Calculated properties

formula & system & functional & spin density integrated over the atom's Voronoi cell [electrons] \\
\hline
c-Si & defect pair of an Au substitutional and an Al substitutional, charge +1, spin 1/2, about Cs symmetry, nucleus: Au with 3 Si at 2.42 to 2.45 Å and 1 Al at 2.56 Å, part of the defect, 2.42 Å from the atom with the most spin & PBEsol on HSE06 geometries & 0.113 \\